First-principles data

r2SCAN on r2SCAN+rVV10 geometries gives 2H-WS2 (P63/mmc) with F on 6.25% of the S sites (2.3×10²¹ cm⁻³) (bulk layered crystal, periodic array of neutral dopants, at the undoped r2SCAN+rVV10 lattice, site symmetry m, no spin-orbit coupling) (remark: not checked against measurements; another form is close in energy, and other methods may prefer it) a CBM weight on F of 2.3 % and a CBM spin splitting (minority − majority) of -0.043 eV.